crystal  case  method  remark  isotropic part of the ⁸⁹Y hyperfine tensor [MHz]  A_dip(⁸⁹Y) (A∥ = A_iso + 2A_dip) [MHz]
cubic yttrium oxide  v_O-v_Y complex, charge -2, spin 1/2, on the Y site with 6 O at a mean 2.28 Å, about C1 symmetry, nucleus: Y with 5 O at 2.20 to 2.35 Å, with the most spin  r2SCAN on HSE06 geometries  hardly checked against measurements for such a metal; the orbital term is left out, and may be large; the isotropic part lacks core polarization  -103  -5.95